Simulation summary

crystal; space group; system; theory; calculated smallest direct gap [eV]; measured
zinc-blende CdS; F-43m; (110) surface, 12.4 Å film; hybrid DFT (HSE06); 2.580; bulk CdS (zincblende, F-43m): band gap 2.53 eV (300 K, direct)